trigonal TlInP2S6 in No. 163
functional: r²SCAN+rVV10
mass density: 3.95 g/cm³
energy above the convex hull of competing phases: 43 meV/atom
atomisation energy per atom: 3.50 eV per atom

trigonal Sc2CoCuSn2 in No. 156
functional: DFT-r2SCAN
mass density: 6.60 g/cm³
energy above the convex hull of competing phases: 37 meV/atom
atomisation energy per atom: 4.37 eV per atom
N(EF): 0.46 per eV per atom

monoclinic Na2MgSnSe4 in No. 10
functional: r²SCAN+rVV10
mass density: 4.55 g/cm³
energy above the convex hull of competing phases: 3 meV/atom
atomisation energy per atom: 3.37 eV per atom

tetragonal Sc3Mn3Fe10As8 in No. 99
functional: DFT-r2SCAN
mass density: 6.70 g/cm³
energy above the convex hull of competing phases: 104 meV/atom
atomisation energy per atom: 4.24 eV per atom
N(EF): 0.49 per eV per atom